formula	case	method	remark	result
amorphous ternary oxide containing indium and gallium in a mole ratio of 1 to 5	In atom (neighbours O at 2.09, 2.10, 2.15, 2.23 and 2.47 Å; nearest metal Ga at 3.27 Å; 4.6 Å from the defect) at an O vacancy (charge +1; the missing O was bonded to 4 Ga; nearest metals Ga at 1.9 Å, Ga at 2.1 Å, Ga at 2.4 Å, Ga at 2.4 Å and Ga at 3.2 Å)	HSE06 on r2SCAN geometries	a learned potential made the glass; this form is never the stable one in HSE06	integrated s spin density within the atom's PAW sphere 0.003 electrons; atomic p spin population (PAW sphere) 0.002 electrons; d-orbital spin population in the atom's PAW sphere 0.000 electrons
wurtzite Ga0.75Sc0.25N with Lu on 16.7% of the cation sites	stress-free, one quasi-random Ga28Sc12Lu8N48 cell, single domain	GGA-PBEsol	not checked against measurements	e33 2.29 C m⁻²; e31 -0.58 C m⁻²; e15 -0.24 C m⁻²; substrate-clamped piezoelectric coefficient (e31,f) -2.16 C m⁻²
hydrogen interstitial close to the amorphous Al2O3/amorphous SiO2 interface	0.3 Å into the amorphous SiO2 from interface 2, bonded to 1 O at charge +1, bonded to 1 Al at charge -1	HSE	one site in one model; this method missed its lab check; includes rebonding	mass-weighted displacement ΔQ between charge states +1 and -1 14.3 amu^½ Å
wurtzite aluminium nitride	vacant aluminum site next to an interstitial hydrogen atom (Va_Al–H_i), charge 0, spin 1, about Cs symmetry, nucleus: Al with 4 N at 1.87 to 1.89 Å, 1.89 Å from the atom with the most spin, mean of 2 alike	r2SCAN on HSE06 geometries	-	²⁷Al CQ 3.42 MHz; net spin within the atom's Voronoi cell 0.001 electrons
clean W(110)	reaction Mo(cht)(CO)3 → C10H7MoO3* + H* (by C-H scission; Mo(cht)(CO)3 = tricarbonyl(cycloheptatriene)molybdenum), 1.13 nm² cell, gas at 10 Pa	transition-state theory on optB88-vdW//r2SCAN+rVV10	r2SCAN+rVV10 missed its lab check on sticking probabilities; the adsorbed molecule has a nearly broken bond	log10 of the site-normalized net reaction rate in s⁻¹ at 150 °C, with competing channels neglected 4.2; log10 of the site-normalized net reaction rate in s⁻¹ at 250 °C, with competing channels neglected 4.1; log10 of the site-normalized net reaction rate in s⁻¹ at 350 °C, with competing channels neglected 4.1; log10 of the site-normalized net reaction rate in s⁻¹ at 450 °C, with competing channels neglected 4.1
gaseous propionic acid (EtCOOH)	O atom (bonded to H and C), isolated molecule	RPBE ΔSCF on r2SCAN+rVV10 geometries	-	EB(O 1s) (E_vac = 0, calibrated to one experimental line) 539.88 eV; ΔBE(O 1s) vs. gas-phase H2O (reference O bonded to 2 H) -0.02 eV
SiH4* on Ni–Si-terminated NiSi(111) with 1.3 preadsorbed Cp groups per nm²	1.54 nm² cell	optB88-vdW//rev-vdW-DF2	the same calculation in rev-vdW-DF2 missed its lab check on clean surfaces; an adsorbed state may be short-lived; the clean surface's cell may differ in width	weakening of adsorption relative to the clean surface (positive if weaker) -0.01 eV
wurtzite AlN with 33.3% In on the cation sublattice	(0001) film at -2% biaxial strain, one quasi-random Al32In16N48 cell, lowest unconstrained path found for polarization reversal in 48 formula units	HSE06 on r2SCAN+rVV10 geometries	not checked against measurements	polarization reversal barrier 91.9 meV per formula unit